## 3C-SiC (space group F-43m), Gd on Si's site, charge -1
PBEsol (partly with r2SCAN force constants) + T-matrix results
remark: not checked against measurements; the defect's scattering is probably a little low; a weak resonance can come from the cell's size; from a small supercell, whose images affect the defect strongly
phonon-scattering resonance frequency f_res: 3.1 THz